Computed values

monoclinic Ti₂₃Zn₁₂GeO₆₀ in Cm, #8 by DFT-HSE06 → theoretical E_g^SOC 4.45 eV